Q: What does ωB97M-V/SMD//B3LYP-D4 give for the aqueous cleavage of the Si-N bond of SiH-NH at a corner of the cage Si4(NH)6, whose other corners bear H (a cluster model of silicon nitride) by water (helped by H3PO4) (3 further explicit waters, etchant at 1 mol/L, associative path) (remark: this method missed its lab check; rough, as its top isn't a saddle; ωB97M-V's Si-N barriers are far below those from measured etch rates)?
A: The Gibbs free energy barrier at 25 °C (largest rise from the reactants or any preceding minimum) is 16.1 kJ/mol and the log₁₀(k_TST/s⁻¹) per bond (25 °C, [etchant] = 1 M) is 10.0.

Task: estimate the HISS result for interstitial Rh in monoclinic HfO2 (space group P21/c) (net spin 1 μB at charge +2 and 0 μB at charge +1) (remark: such values missed their lab check).
Answer: energy released on relaxing charge state +2 from the equilibrium geometry of charge state +1 to its own 0.97 eV, HR factor, q = +2, starting at the q = +1 geometry 25, ħω_eff, charge state q = +2, along the +2/+1 configuration coordinate 31 meV, energy released on relaxing charge state +1 from the equilibrium geometry of charge state +2 to its own 1.03 eV, HR factor, q = +1, starting at the q = +2 geometry 26 and ħω_eff, charge state q = +1, along the +2/+1 configuration coordinate 33 meV

Q: What does HSE06 ΔSCF give for a C atom (bonded to 3 Si at 1.78 to 1.79 Å; 2.1 Å from the defect's centre; 3.1 Å into the 4H-SiC from the interface at the C face (000-1) of 4H-SiC) at a Si vacancy (charge -3; spin moment 1 μB; 3.9 Å into the 4H-SiC from the interface at the C face (000-1) of 4H-SiC) in a stack of model 4 of SiO2 on polar 4H-SiC surfaces (remark: atoms' shifts narrowly missed their lab check; one small model of the interface; the mean of any spin-split line)?
A: The shift in the carbon 1s core-electron binding energy from its mean inside the pristine 4H-SiC is -2.94 eV.

Q: What does transition-state theory on r²SCAN+rVV10 give for the reaction AlH3(NMe3) → AlH2(NMe3)* + H* (AlH3(NMe3) = trihydrido(trimethylamine)aluminium) on bare Cu(111) (0.88 nm² cell, gas at 10 Pa) (remark: this method missed its lab check on sticking probabilities; assumes that the H is carried off; no saddle was found)?
A: The base-10 logarithm of the per-site net rate in s⁻¹ at 150 °C, assuming no competing reactions is 4.4, the base-10 logarithm of the per-site net rate in s⁻¹ at 250 °C, assuming no competing reactions is 4.4, the base-10 logarithm of the per-site net rate in s⁻¹ at 350 °C, assuming no competing reactions is 4.3 and the base-10 logarithm of the per-site net rate in s⁻¹ at 450 °C, assuming no competing reactions is 4.3.

Q: What does GGA-PBEsol give for the band of the Ge-Si stretch of SiH3 bonded to Ge (one mode per cell) at the reacting site after the step SiH3CH3(g) → SiH3* + CH3* (at the two atoms of one dimer (bare Ge and bare Ge)) on Si(001)-2×1 with adsorbed H on all spectator sites (in-plane cell area of 2.4 nm²) (remark: not checked against measurements; the product may have lower forms; rough, from few k-points)?
A: The I_IR per cell (in-plane, x + y) is 0.4 km/mol.

Q: What does r²SCAN-D4/SMD//B3LYP-D4 give for the reaction H2O + GeH2(OH)(SiH3) → GeH2(OH)2 + SiH4 in aqueous solution (pure water as a continuum only, non-dissociated solutes at 1 mol/L) (remark: checked against only a few measurements)?
A: The free energy of reaction ΔG_r (T = 25 °C) is -33.7 kJ/mol.

Task: estimate the ωB97X-D3(BJ) result for the abstraction reaction RhCl(PF3)2 + H → Rh(PF3)2 + HCl in the gas phase.
Answer: length of the first reactant's rhodium–chlorine bond undergoing reaction 2.26 Å, MBO(Rh–Cl) for the reacting bond in the first reactant 0.86 and Hirshfeld charge of Rh in the first reactant 0.13 e

Task: estimate the r²SCAN+rVV10 result for wurtzite Al0.67Sc0.33N with La on 8.33% of the cation sites (stress-free, one quasi-random Al28Sc16La4N48 cell).
Answer: c-axis longitudinal acoustic velocity with piezoelectric stiffening 8.19 km/s

Task: estimate the r²SCAN with HSE06 band edges result for Mg on Al's site in zinc-blende AlP (space group F-43m) (in the growth that favours it most, with chemical potentials relative to the elements of -1.25 eV for Mg and -1.31 eV for Al) (remark: not checked against measurements).
Answer: energy of formation for net charge +1 with the electron chemical potential at the VBM 2.35 eV, energy of formation for net charge 0 with the electron chemical potential at the VBM 1.48 eV, energy of formation for net charge -1 with the electron chemical potential at the VBM 1.97 eV and defect formation energy at mid-gap 0.83 eV

Q: What does r²SCAN molecular dynamics give for the Al knock-on in aluminum nitride (space group P63mc, #186) (wurtzite structure, bonded to 4 N, 192-atom cell at 0 K, kicked along [0.78 0.11 -0.89 -1], 52° from pointing at a bonded neighbour, on a line that passes 1.0 Å from the Al atom 4.2 Å ahead)?
A: The peak kinetic energy of the most energetic secondary recoil for a primary recoil of 11.9 eV is 1.2 eV, the peak kinetic energy of the most energetic secondary recoil for a primary recoil of 14.3 eV is 1.9 eV, the peak kinetic energy of the most energetic secondary recoil for a primary recoil of 17.2 eV is 1.6 eV, the peak kinetic energy of the most energetic secondary recoil for a primary recoil of 20.6 eV is 1.7 eV, the peak kinetic energy of the most energetic secondary recoil for a primary recoil of 24.8 eV is 2.1 eV and the peak kinetic energy of the most energetic secondary recoil for a primary recoil of 29.7 eV is 3.0 eV.

Q: What does HSE06-D3//r²SCAN+rVV10 give for iPrOH adsorbed on bare α-Al2O3(0001) (adsorbed without dissociation, 0.73/nm²)?
A: The ΔE_ads (negative means binding) is -1.87 eV.

Task: estimate the HSE06 on r²SCAN geometries result for an O atom (neighbours Ga at 1.82 Å (which has 4 O), In at 2.05 Å (5 O), In at 2.25 Å (4 O); 3.21 Å from the defect) at an O vacancy holding one H (charge -1; as H on metal; the missing O was bonded to 2 In and 1 Ga; nearest metals In at 1.9 Å, Ga at 1.9 Å, In at 2.1 Å, Zn at 3.9 Å and Zn at 3.9 Å) in low-density a-InGaZnO4 model with ρ = 5.53 g·cm⁻³ (remark: such values missed their lab check; a learned potential made the glass; metals trap two of the electrons, and in HSE06 such forms are almost never as stable as charge +1).
Answer: C_Q (e²qQ/h) of ¹⁷O 4.40 MHz and electric field gradient asymmetry parameter 0.33

Task: estimate the r²SCAN+rVV10 result for the reaction Si-O + H2O → Si-OH + H-O of one molecule with one Si-O bond in a-MgSiO3 (for cleavage of an individual 1.6 Å Si–O bond chosen for a low-lying transition state, target Si bearing 4 O, departing O shared by 1 Si and 3 Mg at 116°, 118° and 139° to that bond) (remark: barely checked against measurements; a learned potential made the glass; other bonds change too; probably about 0.2 eV too low, to judge by coupled cluster on molecules; the search is unsure in glasses with a metal; the attacked bond doesn't fully break; counted from a lower form of the glass).
Answer: transition-state energy relative to the gas-phase molecule and pristine glass 0.01 eV

Task: estimate the r²SCAN with HSE06 band edges result for C substituting for Al in Al7BN8 (space group Cm, #8) (ordered-alloy cell, site 4b, N coordination number 4, mean interatomic distance to these N atoms 1.90 Å) (remark: the host's gap may be too narrow; this method missed its lab check).
Answer: (+1/-1) CTL above the VBM 3.50 eV and (+1/-1) CTL below the CBM 1.58 eV

Q: What does RPBE on rescaled r²SCAN geometries give for a freestanding (111) thin film (t = 1.89 nm) of scandium trialuminide (space group Pm-3m, #221) (thickness: 8 atomic layers, top-side adsorbate: ordered O at 3.5 atoms/nm², temperature: 300 K, transport direction: [1-21]) (remark: not checked against measurements)?
A: The ballistic Landauer conductance per width is 8.31 G₀/nm, the Sharvin conductance per unit cross section G_Sh/A is 0.337 ×10¹⁵ S/m², the area-normalized ballistic conductance relative to bulk is 0.606, the CRTA conductivity divided by the bulk value at identical τ is 0.338 and the ballistic conductance relative to the clean film along the same crystal direction is 0.905.

Q: What does optB88-vdW//rev-vdW-DF2 give for SiClF3 on Si-terminated Mo3Si(110) (remark: the same calculation in rev-vdW-DF2 missed its lab check on binding energies)?
A: The adsorption free energy in the harmonic approximation at 200 °C and 10 Pa is 0.79 eV, the adsorption free energy in the harmonic approximation at 300 °C and 10 Pa is 1.02 eV and the adsorption free energy in the harmonic approximation at 400 °C and 10 Pa is 1.24 eV.

Q: What does B2GP-PLYP-D3(BJ)//ωB97X-D3(BJ) give for the gas-phase dissociative ionization e⁻ + BH2(OiPr) → BH2 + OiPr⁺ (rearranged) + 2 e⁻ (remark: not checked against measurements)?
A: The thermodynamic energy threshold E_thr at 0 K is 11.63 eV.

Task: estimate the rev-vdW-DF2 result for ring-opening reaction of cyclo[CCCHCHCH]* to adsorbed CHCHCHCC over Mo(111) (remark: this method missed its lab check).
Answer: E_a from the adsorbed reactant 0.90 eV

Task: estimate the RPBE//rev-vdW-DF2 result for cyclo-[C(CHCH3)CHCHCHCH] on Al-terminated RuAl(100) (remark: the same calculation in rev-vdW-DF2 missed its lab check).
Answer: binding energy to the surface (negative if bound) -1.41 eV and formation energy ΔE_f with respect to gaseous CH4 and H2 7.62 eV

Q: What does r²SCAN + dilute-defect thermodynamics give for Ti on the Al site in titanium trialuminide (space group I4/mmm, #139) (Al site, Wyckoff position 4d, Al3Ti-type (D0_22)) (remark: not checked against measurements)?
A: The E_f,eff (low T, stoichiometric composition) is 1.81 eV.

Q: What does transition-state theory on PBE0-D3(BJ) give for the gas-phase reaction Zn(OiPr)2 → Zn(OH)(OiPr) + propene (remark: not checked against measurements)?
A: The base-10 logarithm of the high-pressure limiting rate constant (in s⁻¹) at 200 °C is -13.4, the base-10 logarithm of the high-pressure limiting rate constant (in s⁻¹) at 300 °C is -8.5 and the base-10 logarithm of the high-pressure limiting rate constant (in s⁻¹) at 400 °C is -5.1.

Task: estimate the harmonic transition-state theory on optB88-vdW//rev-vdW-DF2 result for the formation of MoO2Br2* and NH2* from MoO2(NH2)Br2* on the Mo/N-terminated (001) facet of β-phase Mo2N (remark: the same calculation in rev-vdW-DF2 missed its lab check on barriers; further bonds break past the saddle).
Answer: log₁₀ of the forward rate constant k_f (s⁻¹) at 200 °C 7.0, log₁₀ of the forward rate constant k_f (s⁻¹) at 300 °C 8.1, log₁₀ of the forward rate constant k_f (s⁻¹) at 400 °C 8.8 and 300 °C reverse rate constant per site at unit coverages, log10(k/s⁻¹) 2.7

Task: estimate the PBEsol on HSE06 geometries result for a Ge vacancy in zinc blende SiGe (space group F-43m, #216) (an ordered alloy, charge -2, spin 1, about D2d symmetry, nucleus: Si with 3 Ge at 2.43 to 2.50 Å, with the most spin, mean of 4 alike) (remark: a lower, rearranged state exists; the state is in doubt).
Answer: spin density integrated over the atom's Voronoi cell 0.186 electrons

Q: What does r²SCAN+rVV10 give for the etch step (*O)3Si(OH) + HF(g) → (*O)2SiF(OH) + *OH (HF breaking the Si-O back bond, with a neighbouring group of the surface as the proton's relay) on a-SiO2 (1.4 free OH nm⁻²) (Si site, reactant r(Si-O) = 1.62, 1.63, 1.65, 1.66 Å, rupture of the 1.63 Å bond, A_cell = 1.45 nm²) (remark: one patch of a glass that a learned potential made; one site of one small amorphous model; other bonds change too; the surface is metastable, as it has a lower form)?
A: The r(Si–F) (newly formed bond, product) is 1.59 Å, the length of the new O-H bond in the product (shorter of two) is 0.96 Å and the length of the new O-H bond in the product (longer of two) is 0.96 Å.